First-principles data

Cu diffusion by exchange with a vacancy in hexagonal NbSi2 (niobium silicide) (P6222, #180) (occupying the Nb lattice site, associated with a missing Nb atom) was studied in PBEsol on r2SCAN geometries (remark: the same calculation in r2SCAN missed its lab check; an upper bound), where its diffusion activation energy at constant vacancy concentration equals 4.41 eV.

Within r²SCAN, vanadium diffusion by exchange with a vacancy in tetragonal Nb-Al compound NbAl3 (I4/mmm, #139) (occupying the Al lattice site, associated with a missing Al atom) (remark: this method missed its lab check; an upper bound) is found to have a diffusion activation energy at constant vacancy concentration of 1.12 eV.